[MACE-MPA-0 (machine-learned potential)] zinc aluminum gallium oxide ZnAlGaO4 [Imma]: energy of mixing ΔE_mix (reference states: ZnGa2O4 and ZnAl2O4, both in space group Fd-3m) = 9.661 meV atom⁻¹